* ordered Cd0.2Hg0.4Zn0.4Te [Imm2, #44], +2.25% strain applied along the [100] axis: PBEsol volume per atom 32 A^3/atom